DFT (r2SCAN) gives MgVO2 (R-3m) a gain of the lowest order found, collinear or not, over the try's own of 1.3 meV per magnetic atom, a gain of a non-collinear order with the crystal held of 31.4 meV per magnetic atom, an angle between the nearest spins that lie on no one line of 120 °, a gain of a non-collinear order over the lowest collinear one of 1.3 meV per magnetic atom, a gain of a non-coplanar order over the lowest flat or collinear one of 0.0 meV per magnetic atom and a lead of the lowest order, collinear or not, over parallel spins of 345 meV per magnetic atom.
r²SCAN+rVV10 predicts that the (21-31) surface of Cu3P (P63cm) has a surface energy of 1.18 J/m2.
DFT (r2SCAN) gives the (001) facet of O5Ti4 (I4/m, #87) a surface energy of 1.10 J/m2.
DFT (r2SCAN) gives Al15C12Fe (R3m, #160) a density of 3.12 g/cm³, an energy above competing phases of 82 meV/atom and a cohesive energy of 5.48 eV/atom.